Relaxed structures from a DFT study of interstitial H in amorphous In-Mg oxide (In:Mg = 5:1)

They can include metastable forms and reference structures, such as a clean host or a free molecule. Learned potentials proposed many of the starting structures, and made any amorphous part.

A periodic cell (HIn50Mg10O85, charge -1), relaxed in r2SCAN:
146
Lattice="12.3661 0 0 0 12.3661 0 0 0 12.3661" pbc="T T T"
In 11.58 4.108 0.026
In 6.724 11.265 0.148
O 4.301 3.054 0.438
O 11.759 6.162 0.408
In 5.019 5.264 0.529
O 11.254 12.024 0.569
O 9.613 3.522 0.738
O 2.068 1.172 0.776
In 10.946 8.009 1.042
Mg 9.37 1.202 1.1
In 2.288 3.295 1.123
O 8.619 11.568 1.1
In 1.761 9.384 1.236
O 6.703 4.206 1.381
O 3.827 8.734 1.383
In 5.866 2.135 1.737
O 1.583 7.012 1.69
O 8.959 8.405 1.721
O 0.275 3.772 1.821
Mg 6.903 8.006 1.809
O 6.489 9.956 1.788
O 4.577 0.339 1.976
O 3.401 4.978 2.069
O 12.157 9.555 2.052
O 7.804 1.721 2.348
O 5.555 6.632 2.265
In 4.629 10.484 2.42
In 11.579 11.494 2.55
O 2.54 10.834 2.583
In 0.198 5.711 2.682
In 3.462 7.082 2.672
In 2.564 0.566 2.838
In 8.337 10.26 2.823
O 10.334 1.728 2.865
In 9.304 3.638 2.933
O 11.262 7.229 3.049
O 8.529 5.581 3.138
O 2.269 2.603 3.164
O 0.473 0.495 3.347
In 6.494 5.215 3.425
In 12.238 2.514 3.465
O 9.936 11.316 3.71
O 5.349 3.361 3.759
O 2.076 8.345 3.842
In 9.3 7.406 3.936
O 11.167 4.382 3.996
O 7.466 8.535 3.953
Mg 12.255 8.811 3.998
In 8.694 0.765 4.118
In 3.299 4.174 4.075
O 7.336 11.476 4.295
O 1.454 5.356 4.409
Mg 2.523 10.198 4.54
O 4.68 10.373 4.538
O 4.037 6.165 4.733
O 8.389 2.969 4.804
O 10.46 8.9 4.897
O 2.74 12.336 4.899
O 0.539 10.513 5.008
Mg 0.817 0.206 5.311
O 0.352 2.313 5.499
O 6.802 5.257 5.533
In 2.299 7.208 5.55
In 6.561 9.828 5.458
In 6.291 3.054 5.687
H 2.861 3.288 5.669
Mg 9.941 10.599 5.737
In 12.316 4.805 5.8
In 4.537 12.214 5.79
O 9.602 0.245 6.015
O 9.268 6.739 6.039
O 0.222 7.131 6.165
O 6.209 1.056 6.27
In 8.86 4.629 6.253
O 2.659 9.246 6.351
In 5.077 6.107 6.625
Mg 10.807 7.951 6.572
O 5.861 8.157 6.765
O 8.226 9.767 6.855
O 10.75 4.062 7.041
O 4.984 3.991 7.09
In 0.885 10.162 7.109
O 0.43 12.357 7.248
In 8.442 1.219 7.321
In 11.848 2.197 7.318
O 5.351 10.975 7.335
O 7.737 3.129 7.396
In 7.795 7.543 7.441
O 11.098 9.933 7.402
O 3.663 1.127 7.544
In 3.045 3.213 7.485
O 3.151 6.866 7.523
O 1.167 4.762 7.562
In 4.124 9.314 7.871
Mg 5.517 0.614 8.188
O 8.244 5.575 8.21
In 0.868 6.85 8.189
O 10.377 1.306 8.499
O 11.051 7.052 8.525
O 1.176 2.345 8.6
O 2.601 10.763 8.579
Mg 11.35 11.865 8.553
O 5.662 6.152 8.695
O 7.443 0.114 8.832
In 2.078 0.411 8.821
In 6.618 4.265 8.902
O 0.665 8.875 8.904
In 8.123 10.482 8.857
O 8.608 8.389 9.202
O 5.864 2.224 9.35
In 9.906 5.556 9.419
In 10.935 8.957 9.45
O 3.335 4.08 9.46
In 3.81 6.356 9.636
O 10.073 10.916 9.653
In 1.149 4.099 9.761
O 3.866 8.585 9.885
O 1.625 6.203 9.959
O 0.413 11.941 9.961
O 11.328 4.241 10.143
In 10.361 2.253 10.349
O 8.479 3.308 10.272
In 1.976 9.777 10.341
O 3.325 1.035 10.493
In 7.393 1.442 10.552
In 4.42 2.821 10.734
O 7.775 10.302 10.987
O 6.03 4.432 11.054
O 8.97 6.111 11.228
In 8.223 8.106 11.295
O 9.183 0.863 11.444
O 11.966 2.148 11.608
O 10.296 8.913 11.556
In 9.773 11.083 11.735
O 1.437 4.317 11.846
O 3.785 6.526 11.776
O 1.103 8.532 11.784
In 0.581 0.317 11.891
Mg 4.693 8.546 11.874
In 1.535 6.494 12.048
O 4.825 10.635 12.004
O 6.136 0.948 12.139
In 7.993 4.472 12.059
O 2.021 11.031 12.075
In 3.72 0 12.249
O 6.479 7.711 12.234

A periodic cell (HIn50Mg10O85, charge -1), relaxed in HSE06:
146
Lattice="12.3661 0 0 0 12.3661 0 0 0 12.3661" pbc="T T T"
In 11.584 4.112 0.06
In 6.712 11.235 0.096
O 4.295 3.043 0.446
O 11.775 6.166 0.421
In 4.99 5.202 0.537
O 11.254 12.004 0.575
O 9.608 3.581 0.744
O 2.057 1.16 0.818
In 10.938 8.002 1.048
Mg 9.35 1.156 1.12
O 8.606 11.537 1.051
In 2.281 3.267 1.167
In 1.777 9.377 1.244
O 6.702 4.189 1.36
O 3.841 8.732 1.393
In 5.869 2.1 1.708
O 1.604 7.006 1.697
Mg 6.889 8.023 1.788
O 8.975 8.393 1.755
O 6.473 9.977 1.766
O 0.276 3.755 1.86
O 4.554 0.326 1.957
O 12.166 9.531 2.039
O 3.379 4.962 2.088
O 5.556 6.613 2.224
O 7.784 1.684 2.344
In 4.632 10.485 2.442
In 11.589 11.469 2.549
O 2.549 10.818 2.594
In 0.223 5.709 2.662
In 3.477 7.074 2.673
In 8.323 10.271 2.796
In 2.541 0.547 2.869
O 10.312 1.752 2.871
In 9.303 3.638 2.932
O 11.266 7.201 3.059
O 2.27 2.59 3.219
O 8.512 5.56 3.191
O 0.457 0.476 3.352
In 6.473 5.199 3.396
In 12.218 2.5 3.539
O 9.924 11.329 3.668
O 5.316 3.381 3.752
In 9.27 7.426 3.906
O 2.121 8.323 3.864
O 7.435 8.546 3.926
O 11.163 4.385 3.99
Mg 12.237 8.796 3.994
In 8.668 0.757 4.127
In 3.267 4.178 4.106
O 7.344 11.451 4.272
O 1.413 5.379 4.443
O 4.676 10.369 4.545
Mg 2.52 10.179 4.559
O 4.028 6.143 4.727
O 8.361 2.965 4.787
O 10.429 8.909 4.853
O 2.716 12.312 4.912
O 0.541 10.452 5.001
Mg 0.776 0.164 5.365
In 6.557 9.829 5.444
O 0.213 2.117 5.547
O 6.753 5.26 5.504
In 6.293 3.025 5.638
In 2.306 7.206 5.567
In 12.135 5.086 5.746
Mg 9.902 10.595 5.71
H 2.735 3.396 5.793
In 4.508 12.199 5.79
O 9.548 0.204 6.008
O 9.218 6.79 6.027
O 6.144 1.054 6.16
In 8.743 4.699 6.209
O 0.19 7.198 6.176
O 2.685 9.219 6.422
In 5.047 6.08 6.622
Mg 10.749 8.007 6.562
O 5.834 8.144 6.781
O 8.209 9.759 6.834
O 10.616 4.216 6.962
O 5.029 3.954 7.075
In 0.867 10.089 7.101
O 5.412 10.98 7.305
O 0.6 12.174 7.305
In 8.669 1.355 7.354
In 11.993 2.646 7.391
O 7.725 3.134 7.375
In 7.772 7.576 7.447
O 11.072 9.876 7.373
In 3.177 3.095 7.532
O 3.032 6.654 7.485
O 3.726 1.055 7.584
O 0.799 4.704 7.615
In 4.18 9.381 7.914
Mg 5.65 0.637 8.092
O 8.205 5.603 8.212
In 0.807 6.814 8.22
O 10.564 1.472 8.453
O 11.025 7.071 8.539
O 1.306 2.345 8.617
Mg 11.454 11.992 8.559
O 5.615 6.109 8.673
O 2.727 10.743 8.72
O 7.571 0.196 8.761
In 2.122 0.358 8.848
In 8.193 10.546 8.797
In 6.606 4.254 8.891
O 0.672 8.87 8.918
O 8.614 8.443 9.171
O 5.873 2.205 9.349
In 9.901 5.542 9.381
In 10.937 8.995 9.416
O 3.36 4.055 9.463
In 3.795 6.333 9.625
O 10.138 10.98 9.612
In 1.194 4.075 9.813
O 3.898 8.515 9.858
O 1.631 6.17 9.964
O 0.435 12.029 10.002
O 11.332 4.239 10.137
O 8.496 3.29 10.264
In 10.385 2.265 10.375
In 2.022 9.727 10.366
In 7.415 1.435 10.537
O 3.296 1.052 10.558
In 4.443 2.783 10.748
O 7.803 10.364 10.913
O 6.039 4.402 11.047
O 8.947 6.114 11.176
In 8.239 8.126 11.23
O 9.208 0.877 11.437
O 10.293 8.928 11.541
O 11.967 2.17 11.647
In 9.784 11.101 11.701
O 3.806 6.487 11.774
O 1.177 8.499 11.794
In 0.579 0.334 11.928
O 1.448 4.31 11.886
Mg 4.708 8.529 11.873
O 4.817 10.626 11.948
In 7.994 4.478 12.036
O 6.173 0.937 12.121
In 1.568 6.474 12.063
O 1.997 11.012 12.093
O 6.523 7.794 12.207
In 3.688 12.325 12.261

A periodic cell (HIn50Mg10O85, charge -1), relaxed in r2SCAN:
146
Lattice="12.3661 0 0 0 12.3661 0 0 0 12.3661" pbc="T T T"
In 11.595 4.128 0.086
In 6.755 11.235 0.12
O 4.282 3.078 0.435
O 11.768 6.182 0.435
In 4.995 5.244 0.551
O 9.626 3.545 0.71
O 11.201 12.129 0.716
O 2.038 1.216 0.901
Mg 9.412 1.179 1.105
In 10.93 8.023 1.076
O 8.635 11.544 1.148
In 2.29 3.3 1.23
O 6.727 4.173 1.346
O 3.768 8.684 1.299
In 1.692 9.41 1.291
In 5.832 2.136 1.707
O 1.592 7.067 1.689
Mg 6.949 7.988 1.788
O 8.999 8.477 1.825
O 6.512 9.945 1.78
O 0.254 3.756 1.908
O 4.564 0.36 2.034
O 3.357 5.006 2.086
O 12.069 9.637 2.087
O 7.76 1.63 2.236
O 5.599 6.586 2.233
In 4.578 10.43 2.223
O 2.531 10.836 2.606
In 0.278 5.73 2.67
In 3.492 7.124 2.662
In 11.477 11.548 2.738
In 2.552 0.57 2.906
O 10.309 1.801 2.909
In 9.412 3.774 2.868
In 8.249 10.327 2.9
O 8.562 5.718 2.951
O 11.32 7.215 3.071
O 2.269 2.635 3.335
In 6.602 5.128 3.365
O 0.464 0.508 3.486
In 12.258 2.524 3.613
O 5.327 3.337 3.614
O 1.982 8.398 3.841
In 9.314 7.458 3.886
O 7.449 8.558 3.947
O 9.768 11.436 3.94
In 8.507 0.908 4.037
O 11.161 4.392 4.042
Mg 12.267 8.84 3.98
In 3.348 4.245 4.109
O 4.666 10.111 4.341
O 7.06 11.627 4.348
O 8.136 3.361 4.525
O 1.464 5.346 4.457
O 3.983 6.371 4.627
Mg 2.568 10.211 4.562
O 10.481 8.891 4.878
O 2.952 12.32 4.919
O 0.55 10.55 4.981
In 4.998 12.092 5.212
Mg 0.983 0.234 5.457
O 6.603 5.263 5.542
In 2.263 7.286 5.536
In 6.42 9.591 5.474
H 9.262 1.415 5.62
In 6.112 3.117 5.614
O 0.382 2.24 5.667
In 12.204 5.024 5.768
Mg 9.837 10.442 5.863
O 9.194 6.728 5.98
O 4.112 3.959 6.119
O 6.145 1.164 6.21
In 8.718 4.67 6.191
O 0.196 7.134 6.198
O 2.636 9.28 6.449
In 4.901 6.09 6.525
Mg 10.749 7.876 6.572
O 8.119 9.548 6.751
O 5.748 8.053 6.881
O 10.628 4.305 7.031
In 0.755 10.066 7.048
O 5.335 10.975 7.046
O 9.495 11.808 7.221
In 8.415 1.188 7.29
O 7.619 3.148 7.287
O 0.535 12.157 7.346
O 11.061 9.665 7.403
In 11.846 2.628 7.457
In 2.775 3.219 7.534
O 0.997 4.57 7.53
O 2.974 6.693 7.476
In 7.76 7.544 7.455
O 3.513 1.298 7.65
Mg 5.358 0.613 8.01
In 4.145 9.444 7.952
O 8.217 5.613 8.238
In 0.885 6.837 8.222
Mg 11.203 11.988 8.423
O 10.402 1.544 8.484
O 5.444 5.655 8.472
O 11.108 7.031 8.559
In 8.355 10.615 8.674
O 7.277 0.11 8.792
O 1.047 2.297 8.799
In 2.054 0.393 8.88
O 0.749 8.902 8.91
In 6.795 4.197 9.032
O 2.969 10.875 8.972
O 8.669 8.461 9.152
O 5.812 2.252 9.299
In 9.93 5.572 9.394
O 3.258 4.073 9.455
In 10.991 8.951 9.479
In 3.803 6.288 9.606
O 10.238 10.92 9.748
O 4.083 8.41 9.8
In 1.13 4.029 9.95
O 1.575 6.136 9.982
O 0.452 11.858 10.069
O 11.297 4.238 10.18
O 8.411 3.275 10.287
In 10.328 2.263 10.415
In 1.794 9.991 10.421
In 7.321 1.346 10.505
O 3.18 1.147 10.626
In 4.4 2.843 10.712
O 7.838 10.381 10.931
O 6.012 4.478 11.071
O 8.93 6.133 11.171
In 8.217 8.175 11.202
O 9.142 0.856 11.445
O 11.978 2.179 11.633
O 10.291 8.89 11.589
O 3.774 6.488 11.754
Mg 4.682 8.499 11.8
O 1.069 8.588 11.793
In 9.812 11.076 11.785
In 0.558 0.352 11.996
O 1.436 4.358 11.975
In 1.552 6.553 12.048
O 6.066 0.904 12.107
In 7.99 4.511 12.063
O 6.513 7.777 12.205
O 4.785 10.642 12.16
O 1.992 11.096 12.232
In 3.713 0.062 12.287

A periodic cell (HIn50Mg10O85, charge -1), relaxed in HSE06:
146
Lattice="12.3661 0 0 0 12.3661 0 0 0 12.3661" pbc="T T T"
In 11.594 4.148 0.099
In 6.74 11.219 0.107
O 4.281 3.078 0.426
O 11.775 6.203 0.416
In 4.988 5.227 0.547
O 9.625 3.606 0.731
O 11.19 12.109 0.712
O 2.027 1.232 0.903
Mg 9.386 1.155 1.112
In 10.916 8.019 1.078
O 8.622 11.523 1.127
In 2.289 3.305 1.23
O 6.721 4.167 1.336
O 3.773 8.681 1.322
In 1.705 9.407 1.296
In 5.829 2.128 1.697
O 1.606 7.048 1.687
Mg 6.936 8.004 1.779
O 8.997 8.473 1.838
O 6.501 9.962 1.787
O 0.263 3.769 1.91
O 4.541 0.366 2.011
O 3.368 4.996 2.087
O 12.079 9.627 2.078
O 7.737 1.598 2.241
O 5.605 6.578 2.218
In 4.575 10.432 2.235
O 2.538 10.833 2.609
In 0.288 5.735 2.675
In 3.495 7.111 2.66
In 11.473 11.531 2.722
In 2.544 0.568 2.906
O 10.293 1.81 2.9
In 9.428 3.786 2.887
In 8.235 10.333 2.896
O 8.559 5.712 2.985
O 11.316 7.205 3.06
O 2.27 2.632 3.328
In 6.601 5.124 3.35
O 0.454 0.496 3.461
In 12.249 2.51 3.6
O 5.335 3.344 3.603
In 9.305 7.465 3.88
O 1.98 8.387 3.855
O 9.768 11.427 3.913
In 8.497 0.891 4.029
O 11.185 4.388 4.029
O 7.457 8.581 3.953
Mg 12.267 8.835 3.969
In 3.349 4.236 4.106
O 4.669 10.124 4.354
O 7.063 11.619 4.36
O 8.153 3.36 4.532
O 1.468 5.346 4.452
O 3.976 6.369 4.624
Mg 2.56 10.206 4.567
O 10.484 8.876 4.872
O 2.943 12.318 4.913
O 0.546 10.54 4.988
In 4.976 12.082 5.242
Mg 0.964 0.215 5.452
O 6.597 5.244 5.525
In 2.266 7.282 5.541
In 6.422 9.594 5.479
H 9.248 1.407 5.603
O 0.327 2.186 5.649
In 6.12 3.118 5.594
In 12.217 5.017 5.757
Mg 9.841 10.428 5.867
O 9.181 6.729 5.983
O 4.106 3.948 6.103
O 6.101 1.178 6.188
In 8.715 4.67 6.196
O 0.206 7.109 6.219
In 4.911 6.086 6.511
O 2.624 9.275 6.475
Mg 10.758 7.852 6.555
O 8.111 9.571 6.763
O 5.783 8.028 6.859
O 10.639 4.29 6.982
In 0.739 10.057 7.047
O 5.318 10.97 7.065
O 9.535 11.817 7.222
In 8.473 1.207 7.299
O 7.627 3.14 7.285
In 7.777 7.555 7.448
O 11.057 9.629 7.387
O 0.556 12.133 7.363
In 11.876 2.646 7.453
O 1.008 4.528 7.506
O 2.965 6.677 7.468
In 2.806 3.236 7.555
O 3.517 1.313 7.68
Mg 5.381 0.657 8.005
In 4.128 9.464 7.978
O 8.224 5.617 8.248
In 0.89 6.855 8.234
O 5.416 5.59 8.443
Mg 11.223 12.017 8.443
O 10.424 1.572 8.487
O 11.112 7.017 8.573
In 8.372 10.637 8.66
O 7.313 0.139 8.771
O 1.045 2.298 8.821
In 2.069 0.4 8.892
O 0.718 8.914 8.927
In 6.805 4.192 9.033
O 2.942 10.861 9.022
O 8.671 8.472 9.148
O 5.827 2.255 9.318
In 9.92 5.593 9.426
O 3.253 4.062 9.477
In 10.957 8.943 9.454
In 3.822 6.281 9.597
O 10.251 10.917 9.74
O 4.181 8.371 9.761
In 1.128 4.033 9.954
O 1.586 6.13 9.972
O 0.447 11.905 10.092
O 11.289 4.251 10.184
O 8.409 3.272 10.302
In 10.327 2.282 10.416
In 1.701 10.051 10.441
In 7.332 1.34 10.508
O 3.208 1.133 10.635
In 4.407 2.834 10.713
O 7.838 10.407 10.909
O 6.02 4.485 11.069
O 8.902 6.146 11.173
In 8.213 8.195 11.187
O 9.154 0.865 11.44
O 10.281 8.896 11.587
O 11.943 2.196 11.661
O 3.783 6.478 11.745
Mg 4.678 8.5 11.79
O 1.136 8.588 11.799
In 9.8 11.082 11.77
In 0.534 0.385 12.023
O 1.429 4.362 11.974
In 1.564 6.552 12.043
O 6.095 0.891 12.104
In 7.986 4.514 12.065
O 6.522 7.835 12.199
O 4.768 10.645 12.172
In 3.688 0.048 12.296
O 1.949 11.118 12.256

A periodic cell (HIn50Mg10O85, charge -1), relaxed in r2SCAN:
146
Lattice="12.3661 0 0 0 12.3661 0 0 0 12.3661" pbc="T T T"
In 11.588 4.108 0.121
In 6.773 11.328 0.157
O 4.239 2.787 0.308
In 5.269 5.671 0.391
O 11.836 6.167 0.357
O 2.078 1.197 0.883
O 9.646 3.73 0.907
In 10.985 7.981 0.988
O 11.274 11.878 0.97
Mg 9.88 1.177 1.086
In 2.409 3.368 1.139
O 8.903 8.077 1.233
In 1.706 9.383 1.249
O 8.645 11.648 1.196
O 6.689 4.305 1.288
O 3.781 8.712 1.275
In 5.833 2.231 1.593
O 1.661 6.951 1.682
Mg 6.999 8.123 1.781
O 6.547 10.048 1.818
O 0.436 3.825 1.893
O 4.648 0.346 2.003
O 3.629 5.004 1.991
O 12.141 9.475 2.114
O 7.877 1.899 2.177
In 4.577 10.453 2.228
O 5.68 6.767 2.323
O 2.495 10.87 2.527
In 3.535 7.128 2.649
In 0.308 5.729 2.72
In 2.671 0.592 2.899
O 10.586 1.829 2.935
H 7.83 1.359 2.975
In 9.441 3.625 3.012
O 11.242 7.138 3.01
In 8.212 10.695 3.004
In 11.832 11.369 3.074
O 2.451 2.666 3.25
In 6.519 5.174 3.323
O 8.562 5.48 3.361
In 0.186 2.619 3.624
O 5.46 3.284 3.596
O 7.699 8.635 3.738
O 0.665 0.595 3.768
O 2.05 8.344 3.782
In 9.341 7.329 3.935
Mg 12.259 8.643 4.012
O 9.924 11.511 4
In 3.449 4.285 4.067
O 11.311 4.362 4.099
O 4.651 9.948 4.339
O 1.564 5.386 4.467
Mg 2.524 10.198 4.481
O 4.077 6.361 4.629
O 7.033 11.346 4.631
O 0.489 10.401 4.814
In 10.041 1.122 4.942
O 8.525 2.862 4.855
O 10.43 8.851 4.851
O 3.131 12.254 4.867
In 6.505 9.357 5.329
In 5.1 11.896 5.366
O 6.673 5.115 5.499
In 2.313 7.29 5.517
In 6.159 3.013 5.603
Mg 1.64 0.742 5.832
O 0.949 2.719 5.777
Mg 9.656 10.387 5.803
In 12.314 4.978 5.856
O 9.179 6.72 6.036
O 4.148 3.948 6.1
O 0.196 7.213 6.098
In 8.775 4.611 6.232
O 6.001 1.127 6.413
O 2.505 9.35 6.352
In 4.975 6.018 6.521
Mg 10.742 7.907 6.567
O 9.36 12.156 6.623
O 5.839 7.973 6.769
O 8.085 9.544 6.883
In 0.705 10.259 6.99
In 11.58 2.289 7.114
O 10.698 4.3 7.138
O 0.323 12.354 7.238
O 7.55 3.152 7.318
In 2.558 3.283 7.328
O 10.983 9.849 7.321
O 5.136 11.053 7.326
In 8.035 1.135 7.399
O 3.073 1.25 7.425
O 3.108 6.977 7.497
O 1.13 4.937 7.591
In 7.779 7.48 7.56
In 3.933 9.48 7.873
Mg 10.825 11.925 8.094
Mg 4.937 0.652 8.175
O 8.26 5.541 8.242
In 0.862 7.009 8.182
O 10.124 1.462 8.456
O 5.496 5.754 8.508
O 11.047 7.049 8.515
O 0.768 2.454 8.629
O 2.431 10.925 8.709
O 0.601 8.991 8.882
In 8.048 10.434 8.921
In 1.727 0.539 8.991
O 7.211 12.345 8.954
In 6.814 4.204 9.076
O 5.825 2.228 9.283
O 3.216 4.07 9.304
In 10.024 5.387 9.33
O 8.557 8.379 9.307
In 10.865 8.982 9.418
In 3.76 6.317 9.54
O 10.023 10.939 9.599
In 1.069 4.192 9.75
O 3.85 8.627 9.826
O 1.581 6.267 9.947
O 12.338 0.234 10.199
O 3.4 1.027 10.326
O 8.417 3.271 10.315
O 11.325 4.057 10.274
In 10.786 1.855 10.354
In 1.972 9.736 10.358
In 7.461 1.393 10.531
In 4.383 2.927 10.615
O 5.968 4.501 11.054
O 9.009 6.048 11.102
O 7.83 10.228 11.124
O 9.275 0.771 11.446
In 8.315 8.034 11.458
O 10.464 8.998 11.524
O 3.753 6.567 11.652
O 1.446 4.254 11.827
O 1.136 8.522 11.805
Mg 4.657 8.612 11.785
In 9.829 11.054 11.805
In 1.562 6.468 12.041
O 1.971 11.109 11.995
O 6.2 0.961 12.125
In 8.098 4.448 12.063
O 4.798 10.708 12.139
In 3.716 0.143 12.197
In 0.489 0.292 12.234
O 6.369 7.624 12.192
O 11.578 2.025 12.276

A periodic cell (HIn50Mg10O85, charge -1), relaxed in HSE06:
146
Lattice="12.3661 0 0 0 12.3661 0 0 0 12.3661" pbc="T T T"
In 11.6 4.112 0.125
In 6.756 11.29 0.127
O 4.253 2.788 0.315
O 11.855 6.17 0.347
In 5.29 5.673 0.383
O 2.07 1.201 0.886
O 9.655 3.799 0.933
In 10.975 7.964 0.975
O 11.269 11.882 0.984
Mg 9.847 1.128 1.124
In 2.422 3.362 1.136
O 8.645 11.584 1.145
O 8.901 8.028 1.174
O 6.695 4.284 1.277
O 3.785 8.707 1.296
In 1.708 9.369 1.264
In 5.83 2.175 1.582
O 1.685 6.95 1.682
Mg 7.017 8.139 1.778
O 6.527 10.071 1.826
O 0.455 3.843 1.899
O 4.597 0.312 1.96
O 3.629 5.003 1.994
O 12.138 9.464 2.102
O 7.761 1.661 2.234
In 4.564 10.447 2.242
O 5.708 6.749 2.322
O 2.491 10.852 2.541
In 0.348 5.744 2.727
In 3.556 7.115 2.654
In 2.658 0.577 2.898
O 10.588 1.875 2.921
In 9.585 3.741 3.026
O 11.246 7.125 2.999
In 8.153 10.823 3.006
In 11.821 11.353 3.071
H 7.8 1.889 3.173
O 2.463 2.657 3.244
In 6.55 5.141 3.298
O 8.576 5.516 3.372
In 0.219 2.614 3.62
O 5.466 3.281 3.595
O 0.654 0.587 3.734
O 7.747 8.688 3.706
O 2.057 8.328 3.803
In 9.351 7.358 3.939
Mg 12.264 8.638 3.993
O 9.917 11.532 3.985
In 3.454 4.282 4.057
O 11.371 4.379 4.094
O 4.653 9.944 4.355
O 1.575 5.387 4.475
Mg 2.518 10.191 4.489
O 4.074 6.355 4.627
O 7.008 11.317 4.678
O 8.525 2.887 4.752
O 0.482 10.392 4.796
In 10.042 1.15 4.91
O 10.454 8.848 4.86
O 3.132 12.257 4.869
In 6.523 9.319 5.295
In 5.087 11.871 5.399
O 6.673 5.082 5.479
In 2.326 7.288 5.531
In 6.121 3.012 5.606
O 0.957 2.714 5.774
Mg 9.642 10.385 5.793
Mg 1.654 0.748 5.859
In 12.337 4.981 5.866
O 9.192 6.715 6.031
O 4.131 3.94 6.09
O 0.216 7.201 6.122
In 8.76 4.605 6.219
O 5.989 1.128 6.402
O 2.485 9.374 6.389
In 4.99 6.008 6.506
Mg 10.76 7.895 6.564
O 9.359 12.163 6.607
O 5.938 7.895 6.694
O 8.081 9.553 6.893
In 0.658 10.247 6.956
In 11.557 2.297 7.09
O 10.694 4.299 7.079
O 0.339 12.321 7.249
O 7.557 3.132 7.288
In 2.547 3.292 7.333
O 10.971 9.835 7.317
In 8.031 1.122 7.382
O 3.059 1.265 7.442
O 5.094 11.093 7.369
O 3.107 6.95 7.482
In 7.824 7.479 7.545
O 1.124 4.933 7.605
In 3.852 9.59 7.942
Mg 10.813 11.937 8.073
Mg 4.92 0.69 8.165
O 8.266 5.524 8.236
In 0.871 7.008 8.195
O 10.14 1.466 8.462
O 5.468 5.7 8.491
O 11.056 7.043 8.528
O 0.749 2.46 8.613
O 2.424 10.961 8.804
O 0.6 8.994 8.879
In 8.076 10.429 8.911
O 7.26 12.344 8.948
In 1.713 0.563 9.008
In 6.817 4.19 9.075
O 5.824 2.221 9.288
O 3.2 4.046 9.317
In 10.018 5.402 9.342
O 8.575 8.37 9.299
In 10.869 8.978 9.414
In 3.758 6.303 9.526
O 10.042 10.933 9.588
In 1.062 4.182 9.754
O 3.816 8.625 9.819
O 1.59 6.254 9.947
O 12.356 0.272 10.236
O 8.387 3.255 10.332
O 11.316 4.065 10.271
O 3.378 1.042 10.359
In 10.791 1.845 10.36
In 1.939 9.735 10.39
In 7.468 1.373 10.53
In 4.387 2.92 10.624
O 5.964 4.5 11.049
O 8.978 6.035 11.085
O 7.827 10.214 11.093
O 9.283 0.762 11.446
In 8.304 8.022 11.442
O 10.482 9.007 11.514
O 3.766 6.552 11.639
O 1.447 4.25 11.829
O 1.166 8.504 11.824
Mg 4.64 8.6 11.787
In 9.827 11.044 11.789
In 1.579 6.456 12.043
O 1.933 11.103 12.027
O 6.221 0.926 12.112
In 8.1 4.435 12.067
O 4.783 10.689 12.11
In 3.68 0.104 12.193
O 6.361 7.635 12.185
In 0.471 0.314 12.264
O 11.555 2.042 12.281
